WC run on tetragonal BaCu₂PAs in I4mm finished: density of states within about 0.2 eV of the Fermi level = 0.470 states/eV per atom
PBE run on tetragonal MoGeSi in I4mm finished: density of states within about 0.2 eV of the Fermi level = 0.136 states/eV per atom, shear modulus (Hill average) = 149.5 GPa, Young's modulus (Hill average) = 351.7 GPa, elastic constant C11 = 337.6 GPa, elastic constant C12 = 112.7 GPa, elastic constant C13 = 86.12 GPa
PBEsol run on tetragonal Ti₂AgCu in P4mm finished: density of states within about 0.2 eV of the Fermi level = 0.579 states/eV per atom, mean Fermi velocity = 3.850 10⁵ m/s, shear modulus (Hill average) = 61.74 GPa, Young's modulus (Hill average) = 161.4 GPa, elastic constant C11 = 188.0 GPa, elastic constant C12 = 112.6 GPa
r²SCAN+SOC run on tetragonal WSi2 in I4/mmm, (001) surface, 11.7 Å film finished: density of states within about 0.2 eV of the Fermi level = 0.376 states/eV per atom
LDA run on cubic elemental manganese in Fm3̄m (remark: doubtful) finished: density of states within about 0.2 eV of the Fermi level = 1.548 states/eV per atom, mean Fermi velocity = 3.935 10⁵ m/s
LDA run on monoclinic PdNiSi₂ in P2₁/m, (0 1 0) slab, 10.1 Å film finished: density of states within about 0.2 eV of the Fermi level = 0.362 states/eV per atom
r2SCAN run on L12 Fe₃Ge, (1 1 1) slab, 6.3 Å film (remark: doubtful) finished: density of states within about 0.2 eV of the Fermi level = 1.029 states/eV per atom, spin polarisation near the Fermi level = -42.26 %
PBE+D3(BJ) run on hexagonal In₃Sr in P6₃/mmc (remark: doubtful) finished: density of states within about 0.2 eV of the Fermi level = 0.480 states/eV per atom
PBEsol run on orthorhombic Si₅C in Imm2, (1 0 0) slab, 7.1 Å film (remark: doubtful) finished: density of states within about 0.2 eV of the Fermi level = 0.145 states/eV per atom
PBEsol run on cubic elemental sulfur in Pm3̄m, (0 0 1) slab, 20.3 Å film (remark: doubtful: the cells may differ in a second way, such as a distortion that only some of them made, so their differences needn't come from the stated change) finished: density of states within about 0.2 eV of the Fermi level = 0.443 states/eV per atom
PBE run on ZrTiSi2 in Pmc21, (010) surface, 15.4 Å film finished: density of states within about 0.2 eV of the Fermi level = 0.608 states/eV per atom
WC run on Hf2TiC2O in I4/mmm, (110) surface, 9.1 Å film finished: density of states within about 0.2 eV of the Fermi level = 0.318 states/eV per atom
optB86b-vdW run on orthorhombic IrPtGeSi in Pmn2₁ finished: density of states within about 0.2 eV of the Fermi level = 0.145 states/eV per atom
PBEsol run on tetragonal TiTaRu₂ in P4/mmm, (1 1 0) slab, 6.5 Å film (remark: doubtful) finished: density of states within about 0.2 eV of the Fermi level = 0.769 states/eV per atom
LDA run on tetragonal HfTi₂N₂O in I4mm, (1 1 0) slab, 8.6 Å film finished: density of states within about 0.2 eV of the Fermi level = 0.496 states/eV per atom
rev-vdW-DF2 run on hcp La in P63/mmc, (0001) surface, 8.9 Å film finished: density of states within about 0.2 eV of the Fermi level = 2.275 states/eV per atom
PBEsol run on TiCrSb₂, (101̄0)-oriented film, about 14 Å thick finished: density of states within about 0.2 eV of the Fermi level = 0.577 states/eV per atom, spin polarisation near the Fermi level = 2.84 %, largest spin moment on one atom = 2.795 μB
optB86b-vdW run on tetragonal Lu₂Pd₂In in P4/mbm, (1 0 0) slab, 7.5 Å film (remark: doubtful) finished: density of states within about 0.2 eV of the Fermi level = 0.623 states/eV per atom
WC run on chromium(IV) oxide, (001)-oriented film, about 7 Å thick finished: density of states within about 0.2 eV of the Fermi level = 0.159 states/eV per atom, spin polarisation near the Fermi level = 90.07 %, largest spin moment on one atom = 1.970 μB
PBE run on VNi₂, (001)-oriented film, about 8 Å thick, with Ag for the outermost Ni finished: density of states within about 0.2 eV of the Fermi level = 0.883 states/eV per atom
PBE run on Ba2CuO3 in Immm, (100) surface, 7.6 Å film finished: density of states within about 0.2 eV of the Fermi level = 0.229 states/eV per atom
WC run on orthorhombic BaGe₅ in Imma, (1 1 0) slab, 4.2 Å film finished: density of states within about 0.2 eV of the Fermi level = 0.279 states/eV per atom
r2SCAN run on niobium(II) oxide, (110)-oriented film, about 8 Å thick, with Sb for the outermost Nb finished: density of states within about 0.2 eV of the Fermi level = 0.310 states/eV per atom
PW91 run on Nb3W in Fm-3m, (110) surface, 4.6 Å film finished: density of states within about 0.2 eV of the Fermi level = 1.394 states/eV per atom
rev-vdW-DF2 run on 3R-niobium(IV) selenide in R3m (remark: doubtful: the k-mesh, or the interpolation on it, may be too coarse) finished: density of states within about 0.2 eV of the Fermi level = 0.923 states/eV per atom
PBE run on tetragonal RuCuAl₄ in I422, (1 0 0) slab, 5.9 Å film finished: density of states within about 0.2 eV of the Fermi level = 0.710 states/eV per atom
LDA run on MnP-type PdSi in Pnma, (100) surface, 13.9 Å film finished: density of states within about 0.2 eV of the Fermi level = 0.377 states/eV per atom
PBEsol run on Mn2Fe3 in Fmmm, (001) surface, 9.9 Å film finished: density of states within about 0.2 eV of the Fermi level = 1.433 states/eV per atom, spin polarisation near the Fermi level = 36.47 %, largest spin moment on one atom = 2.215 μB
PBE+D3(BJ) run on hexagonal TaSSe in P6₃mc, 2D sheet, 4 layers finished: density of states within about 0.2 eV of the Fermi level = 0.765 states/eV per atom
PBEsol run on triiron aluminide, (110)-oriented film, about 8 Å thick, with Li for the outermost Fe finished: density of states within about 0.2 eV of the Fermi level = 0.770 states/eV per atom, spin polarisation near the Fermi level = -26.26 %, largest spin moment on one atom = 2.161 μB
PW91 run on tetragonal HfNi₂Si₂ in I4/mmm, (1 0 0) slab, 5.6 Å film finished: density of states within about 0.2 eV of the Fermi level = 0.747 states/eV per atom
WC run on hexagonal CoAg in P6̄m2, (112̄0) slab, 8.0 Å film finished: density of states within about 0.2 eV of the Fermi level = 1.063 states/eV per atom, spin polarisation near the Fermi level = -67.24 %, largest spin moment on one atom = 1.809 μB